PBEsol on HSE06 geometries gives a Cl-for-C substitution adjacent to Si on the C site in 4H-silicon carbide (4H polytype, charge +2, spin 1/2, on the hexagonal site of C and the quasi-cubic site of C, about Cs symmetry, nucleus: Si with 4 C at 1.88 to 1.89 Å and 1 Si at 2.64 Å, 2.64 Å from the atom with the most spin, mean of 2 alike) (remark: the isotropic part lacks core polarization) an isotropic part of the ²⁹Si hyperfine tensor of -31.5 MHz and a ²⁹Si anisotropic HFCC A_aniso (A∥ = A_iso + 2A_aniso) of -0.79 MHz.